Compound & Symmetry & System & Functional & Remark & Result \\
\hline
CsRbTe & P4/nmm & - & PBEsol+D3(BJ)-ATM & - & shear modulus (Hill average) 4.57 GPa; Young's modulus (Hill average) 12.36 GPa; elastic constant C11 19.92 GPa; elastic constant C12 11.28 GPa; elastic constant C13 10.58 GPa \\
VMnGa$_2$ & F$\bar{4}$3m & at the lattice parameters of VMnAl$_2$ & r2SCAN meta-GGA & doubtful & largest spin moment on one atom 2.779 μB \\
Rb$_2$PdH$_2$ & I4/mmm & - & DFT (PBEsol) & without LO-TO splitting & highest zone-center phonon 1685 cm⁻¹ \\
Ba$_2$Mn$_3$As$_2$O$_2$ & I$\bar{4}$m2 & - & HISS & doubtful & calculated band gap 0.80 eV \\
BaTeWO6 & P3 & - & PET-OMAD-S+D3(BJ) (machine-learned potential) & - & shear modulus (Hill average) 26.49 GPa; Young's modulus (Hill average) 68.16 GPa; elastic constant C11 134.2 GPa; elastic constant C12 82.57 GPa; elastic constant C13 27.31 GPa; elastic constant C33 44.14 GPa \\
SrCa$_3$SiGeO$_8$ & C2 & - & r2SCAN+D3(BJ) & - & formation energy -3.07 eV per atom \\
Mg$_2$Cu$_3$S$_4$Te & R3m & uniaxially strained by -3% along [0001] & HSE06 hybrid DFT & - & calculated band gap 0.00 eV \\
RbYSe$_2$ & R3m & - & HSE06 hybrid DFT & - & calculated band gap 2.96 eV \\